According to v2-sregTM, the neutral V_Mo defect in MoRuTi2 [P4/mmm] (periodic cell with 32 atoms) has a density of states N(E) averaged over approximately EF ± 0.4 eV of 0.937 states/eV per atom. At the r2SCAN+SOC level, the neutral V_Nb defect (site 2 of 3) in C7Hf3Nb3Ti [Cm] (periodic cell with 42 atoms) shows a density of states N(E) averaged over approximately EF ± 0.4 eV of 0.225 states/eV per atom. At the HSE06 level, the Ga_Zn defect in Mg5Zn4 [I4/mmm] (site fraction 1/12) shows a density of states N(E) averaged over approximately EF ± 0.4 eV of 0.299 states/eV per atom. According to GGA-PBEsol, the Mg_Sc defect (site 1 of 3) in IrSc5Zn4 [P4/mmm] (site fraction 1/20) has a density of states N(E) averaged over approximately EF ± 0.4 eV of 0.698 states/eV per atom. At the r²SCAN level, Ir2ZnAl [P4/mmm] shows a density of states N(E) averaged over approximately EF ± 0.4 eV of 0.298 states/eV per atom, a Voigt–Reuss–Hill shear modulus of 120.6 GPa, a Young's modulus (Voigt–Reuss–Hill average) of 309.8 GPa, an elastic modulus C11 of 410.6 GPa, an elastic modulus C12 of 135.9 GPa and an elastic modulus C13 of 169.8 GPa. According to HSEsol, the neutral V_Ti defect (site 2 of 3) in Ni2P3Ti4 [Amm2] (periodic cell with 36 atoms) has a density of states N(E) averaged over approximately EF ± 0.4 eV of 0.407 states/eV per atom. At the HSE06 level, AlAu4Ba2Ge3 [P-4m2] shows a density of states N(E) averaged over approximately EF ± 0.4 eV of 0.370 states/eV per atom, a Voigt–Reuss–Hill shear modulus of 35.46 GPa, a Young's modulus (Voigt–Reuss–Hill average) of 91.02 GPa, an elastic modulus C11 of 124.3 GPa, an elastic modulus C12 of 30.01 GPa and an elastic modulus C13 of 54.72 GPa. According to GGA-PBEsol, the neutral V_O defect in MoO6Ra2Y [Fm-3m] (periodic cell with 30 atoms) has a density of states N(E) averaged over approximately EF ± 0.4 eV of 0.489 states/eV per atom. According to r2SCAN+SOC, Sc4AlSeS2 [P2/m] has a density of states N(E) averaged over approximately EF ± 0.4 eV of 0.406 states/eV per atom. According to rVV10, the neutral Mo_Ta defect (site 1 of 2) in MoS8Ta2Zr [Pmm2] (periodic cell with 24 atoms) has a density of states N(E) averaged over approximately EF ± 0.4 eV of 0.535 states/eV per atom, a spin polarization near the Fermi level of -1.03 %, a total magnetic moment per cell of 1.265 μB and a maximum local spin moment of 0.461 μB. At the GAM level, the Al_B defect (6-fold site) in B4Fe [Pnnm] (site fraction 1/32) shows a density of states N(E) averaged over approximately EF ± 0.4 eV of 0.364 states/eV per atom. According to r²SCAN, Ge substituting for Mo (6-fold site) in Mo3B2 [P4/mbm] (4.17% Ge) has a density of states N(E) averaged over approximately EF ± 0.4 eV of 0.485 states/eV per atom. At the OFR2 level, Ag substituting for Cu (13-fold site) in TaCu3 [P4/mmm] (1 in 24) shows a density of states N(E) averaged over approximately EF ± 0.4 eV of 0.599 states/eV per atom. At the LDA level, C2GeSi4 [Cm] shows a density of states N(E) averaged over approximately EF ± 0.4 eV of 0.178 states/eV per atom. At the HSE06 level, the Ca_Ba defect in Ba3Pt4Sn4 [I-42m] (site fraction 1/9) shows a density of states N(E) averaged over approximately EF ± 0.4 eV of 0.509 states/eV per atom. At the GGA-PBEsol level, W5MoNi2 [P-4m2] shows a density of states N(E) averaged over approximately EF ± 0.4 eV of 1.028 states/eV per atom, a Voigt–Reuss–Hill shear modulus of 132.3 GPa, a Young's modulus (Voigt–Reuss–Hill average) of 345.3 GPa, an elastic modulus C11 of 578.8 GPa, an elastic modulus C12 of 149.9 GPa and an elastic modulus C13 of 153.0 GPa. According to GGA-PBEsol, Be substituting for Pd in VPd3 [Pm-3m] (1 in 24) has a density of states N(E) averaged over approximately EF ± 0.4 eV of 0.975 states/eV per atom, a spin polarization near the Fermi level of 79.85 % and a maximum local spin moment of 1.519 μB. At the GGA-PBEsol level, the Ga_Si defect (site 1 of 4) in C3Ge5Si4Sn4 [P1] (site fraction 1/8) (remark: doubtful: it relaxed to a cell whose proportions differ from the given one's by over 8%) shows a density of states N(E) averaged over approximately EF ± 0.4 eV of 0.110 states/eV per atom. According to r2SCAN+D3(BJ)+SOC, the neutral V_Mg defect (site 2 of 2) in BiMg3Pt12 [P4/mmm] (periodic cell with 32 atoms) has a density of states N(E) averaged over approximately EF ± 0.4 eV of 0.696 states/eV per atom. According to r2SCAN+SOC, C3Hf4S [P6_3/mmc] has a density of states N(E) averaged over approximately EF ± 0.4 eV of 0.265 states/eV per atom. According to HSE06, neutral antisite vanadium on the tungsten sublattice in V3W [Fm-3m] (periodic cell with 32 atoms) (remark: doubtful: the average over energy may be far from the value at the Fermi level itself, and can even change the other way) has a density of states N(E) averaged over approximately EF ± 0.4 eV of 1.119 states/eV per atom. According to AM05, the Mn_Ni defect (site 3 of 3) in La2Ni3P4 [P-4m2] (site fraction 1/12) has a density of states N(E) averaged over approximately EF ± 0.4 eV of 0.448 states/eV per atom, a spin polarization near the Fermi level of -8.78 %, a total magnetic moment per cell of 3.318 μB and a maximum local spin moment of 2.964 μB. At the GGA-PBEsol level, the neutral V_Sn defect in OSc6Sn2 [Fm-3m] (periodic cell with 36 atoms) shows a density of states N(E) averaged over approximately EF ± 0.4 eV of 1.123 states/eV per atom. According to r2SCAN+SOC, the neutral V_Nb defect in ordered NbW0.5Mo0.5 [P4/mmm] (periodic cell with 32 atoms) has a density of states N(E) averaged over approximately EF ± 0.4 eV of 0.726 states/eV per atom.